DFT results

PBE0-D3(BJ)/SMD//B3LYP-D4 gives hydrolytic cleavage of the silicon–carbon bond of the low-k organosilicate model compound Si(OH)₃-CH₃ by H₃O⁺ in aqueous acid (reactants plus 4 explicit H2O, etchant conc. 1 M, dissociative mechanism) (remark: this method missed its lab check; the change with temperature is unreliable; a structure keeps a stray imaginary mode; probably too high, as the hydronium must stay beside the bond) a log₁₀(k_TST/s⁻¹) per bond (80 °C, [etchant] = 1 M) of -12.2 and a log₁₀(k_TST/s⁻¹) per bond (160 °C, [etchant] = 1 M) of -9.2.